formula & symmetry & case & theory & remark & result \\
\hline
SnGe$_{3}$Si$_{2}$N$_{8}$ & Pm, no. 6 & -1% uniaxial strain along [100] & PBEsol & - & average electron effective mass 0.32 m_e \\
Bi2Sb2SeTe5 & - & sheet, +1.5% uniaxial strain along a shortest lattice vector & HSE06+D3(BJ) & - & calculated band gap 0.98 eV \\
ordered W$_{0.5}$Mo$_{0.5}$O$_{3}$ & Cmm2, no. 35 & +1% uniaxial strain along [100] & PBE & doubtful & average electron effective mass 0.45 m_e \\
ScTaO$_{4}$ & P-4m2, no. 115 & - & PBE & - & directional harmonic mean hole mass ⟨1/m$_{h}$*⟩⁻¹ 1.190 m_e \\